Mg2CdZnS4 (space group Pm) by GGA-PBEsol → lattice constant a 6.873 Å, lattice constant b 3.969 Å, lattice constant c 6.913 Å, density 3.316 g/cm³, mean distance to the nearest neighbour 2.392 Å, β of the conventional cell 109.7 °
tetragonal SnTi₂Pb₃O₉ (space group P4/mmm, No. 123) by GGA-PBEsol → lattice constant a 3.981 Å, lattice constant c 11.88 Å, density 8.648 g/cm³, mean distance to the nearest neighbour 2.124 Å